Computed values

Task: estimate the RPBE result for a single Al adatom at an A step (with a square microfacet) of Zr(0001) (remark: the program warned about an electronic state; the slab's magnetism may be an artefact).
Answer: ΔE(terrace → step foot) -0.711 eV

Task: estimate the r²SCAN+rVV10 result for a single Ir adatom at an A step (with a square microfacet) of fcc Co(111).
Answer: ΔE(terrace → step foot) -0.875 eV

Task: estimate the PBEsol result for a single Au adatom at an A step (with a square microfacet) of Pt(111).
Answer: ΔE(terrace → step foot) -0.856 eV

Task: estimate the PBEsol result for a single Zr adatom at an A step (with a square microfacet) of Al(111) (remark: the adatom is metastable, as it's lower once it enters or rearranges the surface).
Answer: ΔE(terrace → step foot) -1.177 eV

Q: What does PBEsol give for a single Fe adatom at an A step (with a square microfacet) of Ir(111)?
A: The ΔE(terrace → step foot) is -1.231 eV.

Q: What does RPBE give for one adsorbed tungsten atom at a step with a triangular microfacet (B type) on the (0001) surface of magnesium (remark: the adatom is metastable, as it's lower once it enters or rearranges the surface; functionals disagree on its spin)?
A: The ΔE(terrace → step foot) is -1.014 eV.

Q: What does r²SCAN+rVV10 give for a single Bi adatom at an A step (with a square microfacet) of Ag(111)?
A: The ΔE(terrace → step foot) is -0.835 eV.

Task: estimate the r²SCAN+rVV10 result for Rh adatom at a close-packed Ni(100) step.
Answer: ΔE(terrace → step foot) -0.375 eV

Task: estimate the PBEsol result for one adsorbed zinc atom at a step with a triangular microfacet (B type) on the (0001) surface of ruthenium.
Answer: ΔE(terrace → step foot) -0.554 eV

Task: estimate the PBEsol result for a single W adatom at an A step (with a square microfacet) of Hf(0001) (remark: the adatom is metastable, as it's lower once it enters or rearranges the surface).
Answer: ΔE(terrace → step foot) -1.617 eV

Task: estimate the RPBE result for a single Au adatom at an A step (with a square microfacet) of Ti(0001).
Answer: ΔE(terrace → step foot) -0.333 eV

Q: What does PBEsol give for Au adatom at a close-packed Ta(110) step?
A: The ΔE(terrace → step foot) is -0.330 eV.

Task: estimate the PBEsol result for one adsorbed silver atom at a step with a triangular microfacet (B type) on the (111) surface of gold.
Answer: ΔE(terrace → step foot) -0.572 eV